Simulation summary

intermetallic Pd3Cu (P63/mmc, hexagonal) by HSEsol+SOC => lowest optical phonon at the zone centre (negative if imaginary) 81.36 cm⁻¹
Mg3HgS4 (magnesium mercury sulfide) (P-43m, cubic), at 3 GPa by GGA-PBEsol => lowest optical phonon at the zone centre (negative if imaginary) 46.22 cm⁻¹, mean lattice thermal conductivity at 300 K 3.617 W/(m K), mean lattice thermal conductivity at 300 K with a single isotope of each element 3.662 W/(m K)
intermetallic CrCo5 (P-62m, hexagonal), fixed CrIr5 cell by r2SCAN meta-GGA (remark: doubtful: this method may have relaxed the cell to another structure than the given one) => lowest optical phonon at the zone centre (negative if imaginary) -307.8 cm⁻¹
ZrNiGe (zirconium nickel germanide) (P-62m, hexagonal) by GGA-PBEsol => lowest optical phonon at the zone centre (negative if imaginary) 83.03 cm⁻¹
CsTiO6Br (P312, trigonal), fixed CsTiO6I cell by r2SCAN meta-GGA => lowest optical phonon at the zone centre (negative if imaginary) 52.36 cm⁻¹, mean electronic relative permittivity 3.728, long-wavelength refractive index (mean over directions) 1.931
In2S (indium sulfide) (Cmcm, orthorhombic) by HSE06 hybrid DFT => lowest optical phonon at the zone centre (negative if imaginary) -35.91 cm⁻¹
Ba2RuGaO6 (Fm-3m) by MACE-MPA-0 (machine-learned potential) (remark: not the ground state) => lowest optical phonon at the zone centre (negative if imaginary) 120.5 cm⁻¹
intermetallic MgIr2Ga (P4/mmm, tetragonal), (100) in-plane biaxial strain of +0.75% by PET-OMAD-S (machine-learned potential) => lowest optical phonon at the zone centre (negative if imaginary) 81.82 cm⁻¹
WO3 (P-421m), -0.75% biaxial strain in the (001) plane by B3LYP => lowest optical phonon at the zone centre (negative if imaginary) -26.91 cm⁻¹
Pb3S2BrCl (Cm, monoclinic) by HSE06 hybrid DFT => lowest optical phonon at the zone centre (negative if imaginary) 33.41 cm⁻¹
AsNO (Cc) by HSE06 hybrid DFT => lowest optical phonon at the zone centre (negative if imaginary) 179.8 cm⁻¹
WTaS3Se (P3m1, trigonal) by rVV10 => lowest optical phonon at the zone centre (negative if imaginary) 24.45 cm⁻¹
ZnTe (zinc telluride) (P3m1, trigonal) by r2SCAN meta-GGA => lowest optical phonon at the zone centre (negative if imaginary) 17.70 cm⁻¹, mean electronic relative permittivity 7.816, long-wavelength refractive index (mean over directions) 2.796; vs experimental value: ZnTe (cubic (-43m), F-43m): refractive index 2.91 (at 700 nm); ZnTe (cubic, F-43m): electronic permittivity 7.3 (300 K)
AlB2 (aluminum boride) (P6/mmm, hexagonal), +2.4% [11-20] uniaxial strain by GGA-PBEsol => lowest optical phonon at the zone centre (negative if imaginary) 269.6 cm⁻¹
InSnSb (indium tin antimonide) (F-43m, cubic) by HSE06 hybrid DFT => lowest optical phonon at the zone centre (negative if imaginary) 67.51 cm⁻¹
GeC (R-3m, rhombohedral), (0001) in-plane biaxial strain of -1.5% by r2SCAN meta-GGA => lowest optical phonon at the zone centre (negative if imaginary) 142.2 cm⁻¹, mean lattice thermal conductivity at 300 K 170.2 W/(m K), lattice thermal conductivity across the c axis at 300 K 182.9 W/(m K), lattice thermal conductivity along the c axis at 300 K 144.7 W/(m K), mean lattice thermal conductivity at 300 K with a single isotope of each element 271.2 W/(m K)
FeSi2 (iron silicide) (P4/mmm, tetragonal), (001) in-plane biaxial strain of -0.8% by r2SCAN meta-GGA => lowest optical phonon at the zone centre (negative if imaginary) 243.6 cm⁻¹
intermetallic W2Mo4RuCu (Pmmm, orthorhombic) by GGA-PBEsol => lowest optical phonon at the zone centre (negative if imaginary) 43.93 cm⁻¹
BaSrBiAsO6 (R3, rhombohedral) by PET-OMat-S (machine-learned potential) => lowest optical phonon at the zone centre (negative if imaginary) 55.70 cm⁻¹
Ga3AlNAs3 (Cm, monoclinic) by GFN1-xTB (tight binding) => lowest optical phonon at the zone centre (negative if imaginary) 45.70 cm⁻¹
BaCaNi2Ru2Ge4 (C222, orthorhombic) by r2SCAN meta-GGA => lowest optical phonon at the zone centre (negative if imaginary) 97.37 cm⁻¹
TaS (tantalum sulfide) (R-3m, rhombohedral) by HSE06 hybrid DFT => lowest optical phonon at the zone centre (negative if imaginary) 121.3 cm⁻¹
Y3AsTe2 (P-3m1, trigonal), (0001) in-plane biaxial strain of +1.5% by GGA-PBEsol => lowest optical phonon at the zone centre (negative if imaginary) 84.83 cm⁻¹
M'-GdTaO4, biaxially strained by +2% in the (001) plane, cell otherwise fixed by HSE06 hybrid DFT => lowest optical phonon at the zone centre (negative if imaginary) 89.61 cm⁻¹